{"compound": "Rb₂NbCl₆ (rubidium niobium chloride)", "space_group": "Fm3̄m", "method": "HSE06", "density of states within about 0.2 eV of the Fermi energy [states/eV per atom]": 1.087}
{"compound": "Be₄Sn₄P₆BiSb", "space_group": "P1", "method": "r2SCAN", "formation energy from the elements [eV per atom]": -0.16}
{"compound": "SnTiNb₂S₈ (tin titanium niobium sulfide)", "space_group": "C2", "system": "2D sheet, number of layers: 1", "method": "r²SCAN+SOC", "density of states within about 0.2 eV of the Fermi energy [states/eV per atom]": 0.409}
{"compound": "YRh4Ga2Al", "space_group": "R-3m", "system": "(10-10) surface, 5.0 Å film", "method": "HSE06", "density of states within about 0.2 eV of the Fermi energy [states/eV per atom]": 0.395}
{"compound": "Li2InAlSe4", "space_group": "I-42m", "system": "Ti substituting for In, 1 in 4", "method": "PBEsol", "total magnetization of the cell [μB]": 0.995, "largest single-site spin moment (m_max) [μB]": 0.789}
{"compound": "HfZrAg intermetallic", "space_group": "P4/mmm", "system": "(110) facet, 9.0 Å thick layer", "method": "LDA", "WF [eV]": 3.48}
{"compound": "Ba2Au", "space_group": "Fd-3m", "system": "(001) surface, 9.9 Å film", "method": "v2-sregTM", "WF [eV]": 2.51}
{"compound": "Fe6GaAl", "space_group": "P4/mmm", "system": "Ge substituting for Al, 1 in 4", "method": "r2SCAN", "substitutional energy [eV]": 0.38}
{"compound": "Zr₃Ni₄Si₄ (zirconium nickel silicide)", "space_group": "Immm", "system": "Hf_Zr defect (12-fold site), site fraction 1/9", "method": "HSE06", "density of states within about 0.4 eV of the Fermi energy [states/eV per atom]": 0.259}
{"compound": "Ti₃AsSe₃", "space_group": "P6₃/m", "method": "PET-OMat-S (machine-learned potential)", "elastic stiffness c44 [GPa]": 55.51, "Poisson's ratio (Voigt–Reuss–Hill average)": 0.220, "isotropic aggregate VP [km/s]": 4.784, "S-wave velocity of the polycrystalline material [km/s]": 2.865, "Debye temperature ΘD from the average sound velocity [K]": 336.9}
{"compound": "SrPtZn intermetallic", "space_group": "P4/nmm", "system": "(100) facet, 10.8 Å thick layer", "method": "vdW-DF-cx", "calculated band gap Eg [eV]": 0.00}
{"compound": "CdGePAs (010)", "space_group": "Cc", "system": "12.4 Å thick layer", "method": "r2SCAN", "surface energy [J/m^2]": 0.65}